Task: estimate the r²SCAN result for hexagonal YPt₂Al(101̄6) surface [P6₃/mmc].
Answer: surface formation energy 1.51 J m⁻²

Task: estimate the r2SCAN+rVV10 result for tetragonal Li₂InAlTe₄(101) surface [I4̄].
Answer: surface formation energy 0.46 J m⁻²

Q: What does r²SCAN give for alpha-yttrium(0001) surface?
A: The surface formation energy is 1.10 J m⁻².

Task: estimate the r²SCAN result for cubic Hf₆Ni₈Be₁₅(110) surface [Fm3̄m] (no spin).
Answer: surface formation energy 2.48 J m⁻²

Task: estimate the r²SCAN result for D022 TaPd₃(001) surface.
Answer: surface formation energy 2.14 J m⁻²

Task: estimate the r²SCAN result for orthorhombic Ba₄Cu₂Sc₂O₉(201) surface [Pmmm].
Answer: surface formation energy 0.90 J m⁻²

Task: estimate the r²SCAN result for cubic CdZn₃S₄(110) surface [P4̄3m].
Answer: surface formation energy 0.51 J m⁻²

Q: What does r2SCAN+rVV10 give for a (112) slab of tetragonal KTl(CN)₄ (potassium tetracyanothallate(III)) [I4₁/a]?
A: The surface formation energy is 0.20 J m⁻².

Task: estimate the r²SCAN result for orthorhombic Sr₃Zn₄Ge₄(010) surface [Immm].
Answer: surface formation energy 0.94 J m⁻²

Task: estimate the r²SCAN result for the (100) surface of In2TeSe4 [I4/m].
Answer: surface formation energy 0.23 J m⁻²

Task: estimate the r²SCAN result for the (130) surface of CsDyZnO3 [Cmcm].
Answer: surface formation energy 0.50 J m⁻²

Task: estimate the r2SCAN+rVV10 result for tetragonal Cu₂AuAsTe₄(213) surface [I4̄2m].
Answer: surface formation energy 0.42 J m⁻²

Q: What does r²SCAN give for the (110) surface of Ga5Ge [Cmmm] (remark: perhaps lowered by a distortion)?
A: The surface formation energy is 0.35 J m⁻².

Task: estimate the r²SCAN result for rhombohedral Zr₅Al₂C₃(0001) surface [R3̄m].
Answer: surface formation energy 1.88 J m⁻²

Q: What does r²SCAN give for tetragonal Cd₂SiTe₄(100) surface [I4̄2m]?
A: The surface formation energy is 0.27 J m⁻².

Task: estimate the r²SCAN result for orthorhombic MgCd₂Se₃(100) surface [Imm2].
Answer: surface formation energy 0.43 J m⁻²

Q: What does r2SCAN+rVV10 give for tetragonal Sr₈As₅Te(001) surface [I4̄]?
A: The surface formation energy is 0.78 J m⁻².

Task: estimate the r²SCAN result for the (001) surface of Ho2Co2Ga [Immm].
Answer: surface formation energy 1.10 J m⁻²

Task: estimate the r²SCAN result for the (01-12) surface of CuGePS [R3m].
Answer: surface formation energy 0.71 J m⁻²

Q: What does r²SCAN give for the (100) surface of Ca3Pt2Ga2 [Pbcm]?
A: The surface formation energy is 0.83 J m⁻².

Q: What does r²SCAN give for triclinic CoIn₈(PF₆)₇F₆(001) surface [P1̄] (remark: perhaps lowered by a distortion)?
A: The surface formation energy is 0.17 J m⁻².

Task: estimate the r²SCAN result for a (101̄1) slab of rhombohedral In(OH)₃ (indium hydroxide) [R3̄].
Answer: surface formation energy 0.83 J m⁻²

Task: estimate the r²SCAN result for monoclinic Hf₅C₄O(312̄) surface [C2/m].
Answer: surface formation energy 1.78 J m⁻²

Task: estimate the r²SCAN result for the (01-13) surface of Zn2AlAsS2 [P3m1].
Answer: surface formation energy 0.70 J m⁻²